Calculated properties

With MACE-MPA-0 (machine-learned potential), we obtain for Sc2AsPO8 (I-4m2, #119) an energy of formation of -2.73 eV per atom.

Calculations on YCI (C2/m, #12) with r²SCAN+D3(BJ) yield an energy of formation of -1.23 eV per atom.

Calculations on t-ZrO2 with DFT-PBEsol yield an energy of formation of -3.50 eV per atom. Experimentally, ZrO2 (phase not stated) has a formation enthalpy of -1101.3 kJ/mol (298 K).

With PBE+D3(BJ), we obtain for a sheet of WMo2ReS8 (Pm) (1 layer) an energy of formation of -0.75 eV per atom.

With PBE+D3(BJ), we obtain for a nanosheet of InAuSe2 (R3m, #160) (1-layer-thick film) an energy of formation of -0.12 eV per atom.

With DFT-PBE, we obtain for beta-Ge3N4 (P63/m, #176) (remark: doubtful: it includes the strain energy of another functional's geometry) an energy of formation of -0.03 eV per atom. Measurements on Ge3N4 (phase not stated) find a formation enthalpy of -65.3 kJ/mol (298 K).

Calculations on TiHfSi2O8 (I-4m2, #119) with MACE-MPA-0 (machine-learned potential) yield an energy of formation of -3.13 eV per atom.

Calculations on Al4RhCo (R-3m, #166) with WC (remark: doubtful: it includes the strain energy of another functional's geometry) yield an energy of formation of -0.49 eV per atom.

Calculations on Sn3S2Se4 (C2/m, #12) with PBE+D3(BJ) yield an energy of formation of -0.42 eV per atom.

Calculations on Zn8S4Se3Te (Pm, #6) with PET-OMAD-S (machine-learned potential) yield an energy of formation of -0.69 eV per atom.

With DFT (LDA), we obtain for a nanosheet of MoWO6 (Pmn21, #31) (1-layer-thick film) (remark: doubtful: it includes the strain energy of another functional's geometry) an energy of formation of -2.30 eV per atom.

With DFT-r2SCAN, we obtain for Na3SI (Pm-3m) an energy of formation of -1.36 eV per atom.

With PET-MAD-S 1.6 (machine-learned potential), we obtain for Al2CuRh (C2/m, #12) an energy of formation of -0.48 eV per atom.

Calculations on a sheet of GeSb2Se2Te2 (R3m) (1 layer) with r²SCAN+rVV10 (remark: doubtful: it includes the strain energy of another functional's geometry) yield an energy of formation of -0.09 eV per atom.

With PET-OMat-S+D3(BJ) (machine-learned potential), we obtain for Zn3CdCl8 (R-3m) an energy of formation of -1.33 eV per atom.

Calculations on Al6Pt3NiRu2 (Cm, #8) with DFT-r2SCAN yield an energy of formation of -0.93 eV per atom.

Calculations on tetradymite-type Bi2Se2Te with r²SCAN+D4 (remark: doubtful: it includes the strain energy of another functional's geometry) yield an energy of formation of -0.35 eV per atom. In the lab, it shows a formation enthalpy of -128 kJ/mol.

Calculations on ScTaO4 (C2/c) with MACE-MPA-0 (machine-learned potential) yield an energy of formation of -3.30 eV per atom.

With MACE-MPA-0 (machine-learned potential), we obtain for WNbTe4 (Cm, #8) (remark: doubtful: it includes the strain energy of another functional's geometry) an energy of formation of -0.25 eV per atom.

With DFT-PBEsol, we obtain for ScY3B8 (P6/mmm, #191) an energy of formation of -0.68 eV per atom.

Calculations on Ni2AuIn2 (P3m1) with MACE-MPA-0 (machine-learned potential) yield an energy of formation of -0.16 eV per atom.

Calculations on InAlSc4Y2N8 (P-1, #2) with MACE-MPA-0 (machine-learned potential) yield an energy of formation of -1.43 eV per atom.

Calculations on AlSc2InO6 (Cm, #8) with MACE-MPA-0 (machine-learned potential) yield an energy of formation of -2.97 eV per atom.

Calculations on ZrHfN2O (Cm, #8) with DFT-PBEsol yield an energy of formation of -2.30 eV per atom.

Calculations on ZnSiO3 (Ibam, #72) with DFT-PBE (remark: doubtful: it includes the strain energy of another functional's geometry) yield an energy of formation of -2.23 eV per atom. Experimentally, ZnSiO3 (phase not stated) has a formation enthalpy of -1260 kJ/mol (298 K).

Calculations on spinel Hf3N4 with revPBE yield an energy of formation of -1.73 eV per atom.

With PBE+D3(BJ), we obtain for a sheet of Cd2I3Cl (R-3m) (1 layer) an energy of formation of -0.88 eV per atom.

Calculations on WMoTe4 (C2/m, #12) with rVV10 yield an energy of formation of -0.08 eV per atom.

With DFT-r2SCAN, we obtain for CsCl-type LiPd (Pm-3m) (remark: doubtful: it includes the strain energy of another functional's geometry) an energy of formation of -0.39 eV per atom.

Calculations on a nanosheet of Janus SnSSe (P3m1, #156) (1-layer-thick film) with PET-OMat-S+D3(BJ) (machine-learned potential) yield an energy of formation of -0.36 eV per atom.

With SevenNet-0 (machine-learned potential), we obtain for TiGe3O8 (Immm) an energy of formation of -1.98 eV per atom.

Calculations on GaIn2AlTe2Se2 (C2, #5) with MACE-MPA-0 (machine-learned potential) yield an energy of formation of -0.31 eV per atom.